Simulation summary

1. HfO2 [Pca21], O-site C, charge -1, spin 1/2, on the O site with 4 Hf at a mean 2.18 Å, about C1 symmetry, nucleus: O with 3 Hf at 2.02 to 2.16 Å, 2.84 Å from the atom with the most spin: PBEsol on HSE06 geometries (remark: the electron may be partly the host's own) isotropic ¹⁷O hyperfine coupling a -5.37 MHz, axial ¹⁷O hyperfine coupling b (A∥ = a + 2b) -2.88 MHz, quadrupole coupling eQVzz/h of ¹⁷O 1.44 MHz, net spin on the atom (in its Voronoi cell) 0.018 electrons
2. quartz (SiO2) [P3221], N–Cu complex (N_O–Cu_i), charge +1, spin 1/2, about C1 symmetry, nucleus: O with 2 Si at 1.64 to 1.67 Å and 1 Cu at 2.20 Å, 2.2 Å from the atom with the most spin: HSE06 isotropic ¹⁷O hyperfine coupling a -24.4 MHz, axial ¹⁷O hyperfine coupling b (A∥ = a + 2b) -4.69 MHz, net spin on the atom (in its Voronoi cell) 0.023 electrons, net s spin on the atom (in its PAW sphere) 0.003 electrons, net p spin on the atom (in its PAW sphere) 0.020 electrons